First-principles data

| Compound | Symmetry | System | Method | Remark | Isotropic ²⁹Si hyperfine coupling a [MHz] | Axial ²⁹Si hyperfine coupling b (A∥ = a + 2b) [MHz] |
|---|---|---|---|---|---|---|
| diamond cubic Si | Fd-3m, no. 227 | Re_Si, charge +1, spin 1, about Td symmetry, nucleus: Si with 4 Si at 2.35 to 2.37 Å, 3.88 Å from the atom with the most spin, mean of 12 alike | HSE06 | a mean over unlike nuclei or directions; the isotropic part lacks core polarization | -12.9 | -1.62 |